Simulation summary

Task: estimate the r2SCAN+D4 result for spinel magnesium indium oxide (space group Fd$\bar{3}$m, cubic).
Answer: effective mass of electrons 0.28 m0

Task: estimate the GGA-PBE result for HfZr$_3$O$_8$ (space group I$\bar{4}$2m, tetragonal).
Answer: effective mass of electrons 0.84 m0

Q: What does LDA give for In$_5$Al$_2$GaTe$_8$ (space group C2, monoclinic)?
A: The effective mass of electrons is 0.33 m0.

Q: What does GGA-PBEsol give for MgZnSn$_2$O$_6$ (space group R3, rhombohedral)?
A: The effective mass of electrons is 0.22 m0.

Q: What does mBJ give for In$_3$Ga$_3$AsP$_2$Sb$_3$ (space group Pm, monoclinic)?
A: The effective mass of electrons is 0.08 m0.

Q: What does GGA-PBE give for BaPbZrSnO$_6$ (space group F$\bar{4}$3m, cubic) (remark: doubtful)?
A: The effective mass of electrons is 0.38 m0.

Task: estimate the PBE+D3 result for CdSnSiGeO$_7$ (space group P1, triclinic).
Answer: effective mass of electrons 0.30 m0

Q: What does LDA give for Sc$_4$SbAs$_3$Se$_8$Te$_4$ (space group R3m, rhombohedral)?
A: The effective mass of electrons is 0.62 m0.

Q: What does GGA-PBE give for NaAgLi$_2$H$_8$N$_4$ (space group C2, monoclinic)?
A: The effective mass of electrons is 0.74 m0.

Task: estimate the GGA-PBE result for Mg$_3$Cd$_3$Se$_5$S (space group P31m, trigonal).
Answer: effective mass of electrons 0.13 m0

Task: estimate the r2SCAN+rVV10 result for Ge4STeSe2 (space group Pm).
Answer: effective mass of electrons 0.29 m0

Q: What does GGA-PBEsol give for AlIn$_2$B$_3$N$_6$ (space group P31m, trigonal)?
A: The effective mass of electrons is 0.31 m0.

Task: estimate the rev-vdW-DF2 result for a two-dimensional (2D) nanosheet of ZnPS$_3$ (space group C2/m, monoclinic) (1L).
Answer: effective mass of electrons 0.26 m0

Task: estimate the r²SCAN result for ZrHfGeSiO8 (space group Pmmm).
Answer: effective mass of electrons 0.37 m0

Task: estimate the GGA-PBEsol result for AgP$_2$BiSe$_6$ (space group P2$_1$, monoclinic) (remark: doubtful).
Answer: effective mass of electrons 0.96 m0

Q: What does TASK give for yttrium oxytelluride (Y$_2$O$_2$Te) (space group I4/mmm, tetragonal) (remark: doubtful)?
A: The effective mass of electrons is 1.82 m0.

Q: What does PBE+D3(BJ) give for InAl$_2$Ga$_3$N$_6$ (space group Cm, monoclinic)?
A: The effective mass of electrons is 0.19 m0.

Task: estimate the r2SCAN+rVV10 result for W2TeSSe2 (space group Pm) (remark: doubtful).
Answer: effective mass of electrons 0.56 m0

Task: estimate the GGA-PBEsol result for ZnSnO3 (space group C2/m).
Answer: effective mass of electrons 0.14 m0

Q: What does optB88-vdW give for La$_2$InScO$_6$ (space group R3, rhombohedral)?
A: The effective mass of electrons is 0.75 m0.

Task: estimate the r²SCAN result for CdPbO$_2$ (space group P4mm, tetragonal).
Answer: effective mass of electrons 0.35 m0

Q: What does r²SCAN give for a sheet of SbAsO4?
A: The effective mass of electrons is 0.73 m0.

Q: What does LAK give for Hf$_2$TiZrS$_8$ (space group P2/m, monoclinic) (remark: doubtful)?
A: The effective mass of electrons is 0.73 m0.

Q: What does r2SCAN+rVV10 give for InGaS$_2$ (space group R3m, rhombohedral)?
A: The effective mass of electrons is 0.18 m0.

Task: estimate the GGA-PBE result for MgZn$_3$Cd$_2$O$_6$ (space group Cm, monoclinic).
Answer: effective mass of electrons 0.13 m0

Task: estimate the r2SCAN+rVV10 result for Sb$_4$SeS$_3$I$_4$ (space group Pm, monoclinic).
Answer: effective mass of electrons 0.36 m0

Q: What does GGA-PBEsol give for InAlAsP (space group Cm, monoclinic)?
A: The effective mass of electrons is 0.10 m0.

Q: What does TPSS give for Al$_2$AsSb (space group R3m, rhombohedral)?
A: The effective mass of electrons is 0.11 m0.

Task: estimate the GGA-PBE result for CSiO$_4$ (space group C222$_1$, orthorhombic).
Answer: effective mass of electrons 0.57 m0

Task: estimate the r²SCAN result for antifluorite rubidium sulfide.
Answer: effective mass of electrons 0.36 m0

Task: estimate the r²SCAN result for In$_2$GaP$_3$ (space group Cm, monoclinic).
Answer: effective mass of electrons 0.09 m0

Task: estimate the vdW-DF2 result for a two-dimensional (2D) nanosheet of r-boron nitride (space group R3m, rhombohedral) (1L).
Answer: effective mass of electrons 1.02 m0